First-principles data

| Crystal | Symmetry | Functional | Lowest optical phonon frequency at Γ (imaginary shown as negative) [cm^-1] |
|---|---|---|---|
| tetragonal ordered Mg$_{0.5}$Cd$_{0.25}$Zn$_{0.25}$O | P4mm, No. 99 | r2SCAN | 96.40 |